Simulation summary

According to LAK on r2SCAN geometries, a Zn atom (bonded to 4 O at 1.84 to 2.19 Å) in amorphous InGaZnO4 of low density (5.53 g/cm³) (defect-free, quenched sample 8) (remark: such values missed their lab check; a learned potential made the glass) has a ⁶⁷Zn quadrupole coupling constant (C_Q) of -39.6 MHz.